Task: estimate the HSE06 result for a Ga vacancy near the interface of SiO2 on the polar faces of GaN (5.9 Å into the GaN from interface 1, the Ga face, (0001), of GaN against SiO2, at a site bonded to 4 N, Fermi level at the VBM of GaN, against α-Ga) (remark: one site in one model; a broken-symmetry spin state; a hybrid's energy for a metal is a doubtful reference; not checked against measurements).
Answer: defect formation energy in charge state +1 7.11 eV

Q: What does HSE06 give for Li on Ga's site next to Zr on Ga's site in β-Ga2O3 [C2/m] (charge 0, spin 1/2, on the Ga site with 4 O at a mean 1.84 Å and the Ga site with 6 O at a mean 2.00 Å, about C1 symmetry, nucleus: Zr with 6 O at 1.92 to 2.29 Å, part of the defect, 4.48 Å from the atom with the most spin) (remark: the isotropic part is numerically unsure by about 3 MHz; the isotropic part lacks core polarization)?
A: The A(⁹¹Zr) principal value (smallest in magnitude) is -0.22 MHz, the ⁹¹Zr principal hyperfine coupling constant of intermediate magnitude is -0.33 MHz and the ⁹¹Zr principal hyperfine coupling constant of largest magnitude is -0.71 MHz.

Task: estimate the r²SCAN result for an In atom (neighbours O at 2.09 and 2.14 Å; H at 2.02 Å; nearest metal Zn at 3.24 Å; 1.59 Å from the defect) with the most spin in its sphere at an O vacancy holding one H (charge 0; as H on metal; the missing O was bonded to 2 In and 2 Zn; nearest metals In at 1.6 Å, In at 2.1 Å, Zn at 2.3 Å, Zn at 3.1 Å and Zn at 3.5 Å) in amorphous In-Ga-Zn oxide (In:Ga:Zn = 5:1:6) (remark: not checked against measurements; a learned potential made the glass; it may ionize in a larger cell; this method's Ga and In couplings were 30 to 70% too small in two measured radicals; the isotropic part lacks core polarization; this form is never the stable one in HSE06).
Answer: isotropic hyperfine constant A_iso of ¹¹⁵In 7193 MHz, principal value of A(¹¹⁵In) with the smallest magnitude 7103 MHz, intermediate-magnitude principal value of the ¹¹⁵In hyperfine tensor 7107 MHz and ¹¹⁵In hyperfine coupling tensor principal component (largest in magnitude) 7368 MHz

Task: estimate the rev-vdW-DF2 result for a parallel bilayer of MoSi2N4 in AbBcBbA AbBcBbA stacking (at +2% biaxial strain, sites lettered from the bottom, anions in capitals) (remark: not checked against measurements).
Answer: energy difference from the AbBcBbA BcCaCcB stacking 64.13 meV per unit cell and perpendicular distance between facing atomic planes of neighbouring layers 3.517 Å

Task: estimate the r²SCAN on HSE06 geometries result for the N_O–Sr_Hf complex in ordered Hf0.5Zr0.5O2 [Pc] (polar orthorhombic phase, Hf and Zr in alternate (001) planes, charge +2, spin 1/2, on the O site with 2 Hf and 1 Zr at a mean 2.11 Å, about C1 symmetry, nucleus: O with 1 N at 1.35 Å, 2 Hf at 2.35 Å and 2 Zr at 2.48 to 2.51 Å, 1.35 Å from the atom with the most spin).
Answer: ¹⁷O NQCC -11.5 MHz and Voronoi spin population of the atom 0.167 electrons

Q: What does LAK with a full core hole on r²SCAN geometries give for an O atom (neighbours In at 2.04 Å (which has 4 O), In at 2.14 Å (6 O), In at 2.22 Å (6 O)) in non-crystalline In-Ga oxide of metal composition In:Ga = 2:1 (defect-free, quenched sample 6, rearranged to a lower form, 1 eV broadening, energy scale calibrated to ZnO's measured peak) (remark: such values missed their lab check; a learned potential made the glass)?
A: The O K-edge absorption onset at a cross section of 0.25 Mb is 530.83 eV, the O K-edge XAS centroid (528–548 eV) is 538.20 eV, the E_peak (O K-edge XAS, peak 1 of 3) is 532.6 eV, the O K-edge XAS peak position (peak 2 of 3) is 539.0 eV and the oxygen K-edge NEXAFS peak position (3rd peak out of 3) is 544.3 eV.

Q: What does r²SCAN give for (10-10) cleavage with Fe replacing Al atoms at the fracture plane in AlN [P63mc] (wurtzite structure, 1.62 Fe per nm² or 1 per 4 primitive cells of the plane, neutral cell, cut between atomic planes 1.79 Å apart, with Al and N outermost on both sides)?
A: The maximum local magnetic moment at large rigid separation is 3.77 μB.

Task: estimate the TASK result for a Si-site vacancy close to the interface of a HfO2/SiO2 bilayer on Si(110) (2.8 Å into the Si from interface 1, the upper (110) face of Si against SiO2, at a site bonded to 4 Si) (remark: one site in one model; shallow levels aren't counted).
Answer: thermodynamically stable charge state across the entire band gap of Si 0.00 e

Task: estimate the r²SCAN on HSE06 geometries result for the B_Ga–Sc_Ga complex in hexagonal GaN (charge +1, spin 1/2, about Cs symmetry, nucleus: Ga with 4 N at 1.92 to 1.96 Å, 1.96 Å from the atom with the most spin) (remark: the isotropic part lacks core polarization; in a test radical the isotropic part was over 25% off the all-electron value).
Answer: A_iso(⁶⁹Ga) -96.1 MHz and dipolar hyperfine coupling T(⁶⁹Ga) (A∥ = A_iso + 2T) 2.89 MHz

Task: estimate the r²SCAN+rVV10 result for polar Pca2₁ Hf0.25Zr0.75O2 containing La on 6.25% of cation sites together with compensating O-site vacancies on 1.56% of O sites (stress-free, one quasi-random Zr23Hf7La2O63 cell, uniform polarization reversal through the tetragonal structure) (remark: this method missed its lab check; real films switch at far lower fields).
Answer: theoretical intrinsic coercivity from the steepest slope of the polarization-reversal path, forward 8.5 MV/cm and Ec,int from the path's maximum slope, backward direction 4.3 MV/cm

Task: estimate the DD-PBE0 on HSE06 geometries result for the As_Si–B_C complex in 4H-SiC (4H polytype, charge +1, spin 1/2, on the quasi-cubic site of C and the quasi-cubic site of Si, about C1 symmetry, nucleus: Si with 3 C at 1.87 to 1.91 Å and 1 B at 1.98 Å, 1.98 Å from the atom with the most spin) (remark: probably depends on the cell's size; the isotropic part lacks core polarization).
Answer: ²⁹Si isotropic hf coupling (Axx + Ayy + Azz)/3 3.33 MHz and anisotropic ²⁹Si hyperfine constant b (A∥ = a + 2b) -10.9 MHz

Task: estimate the r²SCAN result for an O atom (bonded to 4 Zn; 2.98 Å from the defect) (the lower in coupling of 2 such) at interstitial H (charge -1; as a hydroxyl; nearest metals Zn at 2.3 Å, Zn at 2.5 Å, Zn at 2.5 Å, Zn at 2.5 Å and In at 2.8 Å) in non-crystalline In-Zn oxide of metal composition In:Zn = 1:5 (remark: such values missed their lab check; a learned potential made the glass; it may ionize in a larger cell; metals trap two of the electrons, and in HSE06 such forms are almost never as stable as charge +1; includes a lasting rearrangement of the glass).
Answer: ¹⁷O quadrupolar coupling constant C_Q -2.87 MHz and EFG asymmetry parameter η 0.71

Task: estimate the LDA on r²SCAN+rVV10 geometries result for a free-standing (011) film of 8 cation layers cut from polar orthorhombic (Pca21) HfO2 (polar axis c, with 1 × (3 O replaced by 2 N) on each face per 37 Å² cell) (remark: not checked against measurements; includes the effect of the field from its faces' net charge; the bare film is only metastable).
Answer: net energy cost per swap of 3 O in the bare film for 2 N, supplied by NH3 with loss of H2O (negative if downhill) 4.155 eV

Task: estimate the RPBE//rev-vdW-DF2 result for the dissociation of adsorbed CH3CCCCH2 into adsorbed CH3CC and CH2C on mixed Al/Rh-terminated RhAl(110) precovered with 15.8 aluminum atoms per nm² (1.01 nm² cell) (remark: the surface itself rearranges; the clean surface was searched harder than the layer; only an estimate, as no saddle converged).
Answer: difference in gas-referenced transition-state energy between the covered and clean surfaces (covered − clean) 0.15 eV

Task: estimate the rev-vdW-DF2 result for the reaction SiH3N(CH3)2* → SiH2N(CH3)2* + H* on Si-terminated tetragonal MoSi2(112) precovered with 4.0 N(CH3)2 per nm² (1.24 nm² cell) (remark: this method missed its lab check on clean surfaces' barriers; the surface itself rearranges).
Answer: forward barrier Ea,fwd, referenced to the adsorbed reactant 1.25 eV and TS energy vs. gas-phase reactant 0.87 eV

Q: What does CCSD(T)//ωB97X-D3(BJ) give for cleavage of the WBr5–Br bond in gas-phase WBr6 (remark: not checked against measurements; some of this molecule's thresholds have a large triples correction)?
A: The bond cleavage energy at 0 K is 1.28 eV.

Q: What does ωB97M-V/C-PCM//B3LYP-D4 give for the Si(OH)3-Si(SiH3)2GeH3 + H2O2 reaction in water (Si-Si bond oxidation, SiGe cluster model) (3 further explicit waters, etchant at 1 mol/L, an alternative to the lowest path found, multistep oxidation) (remark: this method missed its lab check; probably too high, as this functional overestimates saddles with a long O-O bond)?
A: The Gibbs free energy of activation ΔG‡ at 25 °C for the greatest climb from the reactants or any previously reached minimum is 106.8 kJ mol⁻¹.

Task: estimate the CCSD(T)//PBE0-D3(BJ) result for the gas-phase reaction NiCl2(NCMe) → NiCl2 + MeCN (NCMe: acetonitrile) (remark: the program warned about an electronic state).
Answer: ΔH_diss(298 K) of the bond 90.2 kJ mol⁻¹

Q: What does PBEsol on HSE06 geometries give for the F_O–V_O complex in zircon-type HfSiO4 (charge 0, spin 1/2, about Cs symmetry, nucleus: Hf with 1 F at 2.06 Å and 7 O at 2.07 to 2.29 Å, 4.36 Å from the atom with the most spin) (remark: hardly checked against measurements for such a metal; this charge is never the stable one; the orbital term is left out, and may be large; the isotropic part lacks core polarization)?
A: The Hf-177 isotropic HFCC is 19.1 MHz and the ¹⁷⁷Hf dipolar HFC A_dip (A∥ = A_iso + 2A_dip) is 1.19 MHz.

Task: estimate the HSE06-D3//r²SCAN+rVV10 result for Zr(NMe2)4 adsorbed on hydroxylated bixbyite In2O3(111), with 3.4 bridging OH per nm² (coverage 0.56 per nm², intact) (remark: not checked against measurements; at best metastable, as a reacted form is lower in r2SCAN+rVV10; a bond of the surface opens).
Answer: energy of adsorption, negative when adsorption is favorable -2.27 eV

Q: What does PBEsol on r²SCAN geometries give for Sc_Ni in Ni2Si [Pnma] (the lowest of the inequivalent sites, rich limits set by the pure elements or spontaneous vacancies, ignoring other compounds) (remark: not checked against measurements)?
A: The Sc impurity formation energy in the Ni-rich limit, referenced to bulk Sc is 0.60 eV and the Sc impurity formation energy in the Si-rich limit, referenced to bulk Sc is -0.34 eV.

Q: What does RPBE//rev-vdW-DF2 give for the surface step Al(CH3O)(CH3)* → Al(CH3O)* + CH3* on Al-terminated ZrAl3(110) with the D0₂₃ structure?
A: The forward barrier Ea,fwd, referenced to the adsorbed reactant is 0.84 eV.

Task: estimate the r²SCAN result for an In atom (bonded to 6 O; 2.71 Å from the defect) at an O vacancy holding two H (charge +2; as one H on metal and a hydroxyl; the missing O was bonded to 3 In and 1 Zn; nearest metals In at 2.1 Å, In at 2.3 Å, Zn at 2.3 Å, In at 2.6 Å and Ga at 3.3 Å) in amorphous 4:1:1 indium-gallium-zinc oxide (remark: such values missed their lab check, which had only other elements; a learned potential made the glass).
Answer: C_Q(¹¹⁵In) -146 MHz and EFG asymmetry parameter η 0.62

Task: estimate the RPBE//r²SCAN+rVV10 result for the ligand transfer O* + POCl3 → O-POCl2* + Cl*, which hands Cl to a top Mo atom (originally bonded to 6 O) on bare (010) face of alpha-phase MoO3 (1.29 nm² cell) (remark: not checked against measurements; the slab may be too thin).
Answer: ΔE‡ relative to the adsorbed state 2.67 eV, transition-state energy relative to the separated reactants 3.01 eV, reverse activation barrier, Ea,rev 1.45 eV and Ea,overall (largest rise from any state to a later one) 3.01 eV